Calculated properties

With diffusion Monte Carlo on cohesion (with LDA's fixed nodes), we obtain for Na3LaBr6 (R3) a cohesive energy by diffusion Monte Carlo of 3.63 eV per atom. With diffusion Monte Carlo on cohesion (with LDA's fixed nodes), we obtain for zirconium trisulphide (P2_1/m) a cohesive energy by diffusion Monte Carlo of 5.18 eV per atom.